Task: estimate the PBEsol result for a (001) superlattice of rock-salt SrO and BaO (2 and 1 cation planes in turn, stress-free) (remark: not checked against measurements).
Answer: energy relative to 0.667 rock-salt SrO + 0.333 rock-salt BaO 63.2 meV per formula unit